Simulation summary

Within DFT-r2SCAN, F_i–As_Si in α-quartz SiO2 (defect charge of 0) is found to have a mean QTAIM charge q(O) of 3 atoms 1.9 Å from the centre of the defect of -1.35 e, a q_Bader(O) for one atom 2.6 Å from the defect center of -1.39 e, a q_Bader(Si) for one atom 2.8 Å from the defect center of 3.22 e, a q_Bader(Si) for one atom 2.9 Å from the defect center of 3.23 e, a q_Bader(O) for one atom 3.1 Å from the defect center of -1.61 e and a mean QTAIM charge q(O) of 2 atoms 3.2 Å from the centre of the defect of -1.61 e.

A surface O atom (bonded to H and Ga, and to Si of the adsorbate; 1.1 Å below the adsorbate-free surface's top heavy atom) beside intact adsorbed SiH(NMe2)3 on OH-terminated amorphous InGaZnO4 (6.9 OH nm⁻²) (coverage 0.86 × 10¹⁴ cm⁻²) was studied in r²SCAN on r²SCAN+rVV10 geometries (remark: one small patch, and a learned potential made the glass; the surface is metastable, as it has a lower form; at best metastable, as a reacted form is lower), where its O Bader charge (ground state) equals -1.38 e and its Bader charge on O in the core-hole state, including the charge of the hole equals -1.05 e.

A surface O atom (bonded to 3 Al, and to Ga of the adsorbate; level with the adsorbate-free surface's top heavy atom) beside intact adsorbed GaMe3 on bare α-Al2O3(0001) (coverage 0.73 per nm²) was studied in r²SCAN on r²SCAN+rVV10 geometries (remark: at best metastable, as a reacted form is lower), where its O Bader charge (ground state) equals -1.58 e and its Bader charge on O in the core-hole state, including the charge of the hole equals -0.94 e.

Si_Hf–Si_Hf in baddeleyite-type HfO2 (charge 0, atom: O with 1 Si at 1.68 Å and 2 Hf at 2.33 to 2.53 Å, 1.7 Å from the defect) was studied in DFT-r2SCAN, where its net Bader charge on O in the ground state equals -1.52 e and its Bader charge difference Δq of O (defective minus pristine crystal) equals -0.17 e.

An O atom (in H2O, which has no bond to the surface; bonded to 2 H) of reacted H2O2 (split into H2O (with no bond to the surface) and O (on Si)) on CH3-terminated Si(111) (one CH3 per surface Si atom) (coverage 0.87 × 10¹⁴ cm⁻²) was studied in r²SCAN on r²SCAN+rVV10 geometries (remark: other products may be lower; less sure, as electrons probably drifted into a level that the hole pulls down), where its Bader charge on O in the core-hole state, including the charge of the hole equals -0.78 e and its number of electrons gained by the adsorbate on core-hole formation from Bader analysis, which overestimates the charge transfer equals 0.13.

Within DFT-r2SCAN, interstitial O in monoclinic ZrO2 (space group P21/c) (charge 0, on the O site with 3 Zr at 2.05 to 2.16 Å) is found to have a q_Bader(O) for one atom 0.0 Å from the defect center of -0.70 e, a q_Bader(O) for one atom 1.5 Å from the defect center of -0.71 e, a q_Bader(Zr) for one atom 2.2 Å from the defect center of 2.65 e, a q_Bader(Zr) for one atom 2.3 Å from the defect center of 2.66 e, a q_Bader(Zr) for one atom 2.4 Å from the defect center of 2.66 e and a q_Bader(O) for one atom 2.5 Å from the defect center of -1.29 e.

Within DFT-r2SCAN, a Sn_Zn center in ZnO (defect charge of +2) is found to have a mean QTAIM charge q(O) of 4 atoms 2.0 Å from the centre of the defect of -1.26 e, a q_Bader(O) for one atom 3.1 Å from the defect center of -1.28 e and a mean QTAIM charge q(Zn) of 10 atoms 3.3 Å from the centre of the defect of 1.28 e.

V_O–C_O in ordered Hf0.5Zr0.5O2 (space group Pc) (polar orthorhombic phase, Hf and Zr in alternate (001) planes, charge 0, on the O site with 2 Zr at 2.03 to 2.16 Å and 1 Hf at 2.13 Å and the O site with 2 Zr at 2.04 to 2.16 Å and 1 Hf at 2.13 Å, atom: O with 2 Hf at 2.09 to 2.15 Å and 1 Zr at 2.10 Å, 2.6 Å from the defect) was studied in DFT-r2SCAN, where its net Bader charge on O in the ground state equals -1.34 e and its Bader charge difference Δq of O (defective minus pristine crystal) equals -0.02 e.

Within r²SCAN on r²SCAN+rVV10 geometries, an O atom (in Cl3MoO; bonded to Mo, and to Ti of the surface) of reacted MoOCl4 (split into Cl3MoO (on O and Ti) and Cl (on Ti)) on clean (101)-oriented anatase-type TiO2 surface (coverage 0.86 × 10¹⁴ cm⁻²) (remark: other products may be lower) is found to have an O Bader charge (ground state) of -0.81 e, a Bader charge on O in the core-hole state, including the charge of the hole of -0.57 e and a number of electrons gained by the adsorbate on core-hole formation from Bader analysis, which overestimates the charge transfer of 0.30.